1. alpha-quartz GeO2 (space group P3121, No. 152), Hf_Ge-Al_Ge associate, charge 0, spin 1/2, about C1 symmetry, nucleus: Ge with 4 O at 1.73 to 1.75 Å, 3.62 Å from the atom with the most spin: r²SCAN on HSE06 geometries (remark: HSE06, which gave the structure, may spread the hole too far; the sign means little, as η is near 1) quadrupole coupling eQVzz/h of ⁷³Ge 10.7 MHz